Calculated properties

We ran HSE06+D3 on TeAsI (P21/m, no. 11) and found that its shortest distance from Te to another atom is 2.687 Å.